Simulation summary

SrCaSi in Pnma, neutral antisite Ca on the Sr sublattice, 24-atom simulation cell, with respect to the elemental phases
functional: revTPSS
remark: doubtful: it includes the strain energy of another functional's geometry
defect formation energy: 0.05 eV

ZnHfSb2 in R3m, neutral interstitial Hf, 28-atom simulation cell, with respect to the elemental phases
functional: GGA-PBE
defect formation energy: -2.50 eV

ScAl3O6 in Cm, neutral O-site vacancy (next to 2 Al and 1 Sc), 30-atom simulation cell, with respect to the elemental phases
functional: SCAN
remark: doubtful: it includes the strain energy of another functional's geometry
defect formation energy: 6.88 eV

BiSb3Te6 in Cm, neutral Sb-site vacancy (site 1 of 3), 30-atom simulation cell, with respect to the elemental phases
functional: PBE+D3(BJ)
defect formation energy: 1.71 eV

Ga4TeSe3 in P3m1, neutral Te vacancy, 32-atom cell, from the pure elements
functional: PBE+D3(BJ)
defect formation energy: 1.95 eV

ordered Ga0.5Al0.5P in P3m1, neutral P-site vacancy (site 6 of 6), 36-atom simulation cell, with respect to the elemental phases
functional: vdW-DF-cx
remark: doubtful: it includes the strain energy of another functional's geometry
defect formation energy: 3.04 eV

zeta′-Au5Sn, neutral Sn-site vacancy, 24-site supercell, μ_Sn at the Sn-rich limit
functional: GGA-PBEsol
remark: doubtful
defect formation energy: 1.86 eV

cubic lanthanum oxide, neutral interstitial O, 40-site supercell, μ_La at the La-rich limit
functional: r²SCAN
defect formation energy: 6.43 eV